compound  system  theory  remark  CTL (+3/+2) relative to the m-HfO₂ VBM [eV]  CTL (+2/+1) relative to the m-HfO₂ VBM [eV]
V_O–H complex near the m-HfO₂(001)/a-SiO₂ interface  0.5 Å from interface 2 in m-HfO₂  HISS  one site in one model; a metastable level in HSE06; the passivant doesn't stay bonded at the defect; includes a wider rearrangement of the stack; its depth differs with its charge; the same calculation in HSE06 missed its lab check  3.73  2.58